Computed values

At the HSE06 level, ZnIn2GeP4 [No. 121] shows a theoretical band gap of 1.73 eV.
According to AM05, WRh [No. 51] has a D(E) averaged from about 0.4 eV below to about 0.4 eV above EF of 0.712 states/eV per atom and a frequency of the highest optical mode at Γ in the computed cell of 224.4 1/cm.
At the r²SCAN level, Ca3MgC [No. 221] shows a ΔEf of 0.11 eV per atom.
At the PET-MAD-S 1.6 (machine-learned potential) level, Ba2Cu2BiAs [No. 164] (2/2 superlattice) shows a ΔEf of -0.78 eV per atom.